An O atom (neighbours Ga at 1.87 Å (which has 3 O), Ga at 1.89 Å (4 O), In at 2.06 Å (6 O); 2.97 Å from the defect) at an O vacancy (charge +1; the missing O was bonded to 3 In and 1 Ga; nearest metals Ga at 1.8 Å, In at 2.3 Å, In at 2.5 Å, In at 2.7 Å and Ga at 3.3 Å) in low-density a-InGaZnO4 (ρ = 5.53 g/cm³) was studied in HSE06 on r2SCAN geometries (remark: a learned potential made the glass; this form is never the stable one in HSE06), where its net s spin on the atom (in its PAW sphere) equals 0.004 electrons and its net p spin on the atom (in its PAW sphere) equals 0.048 electrons.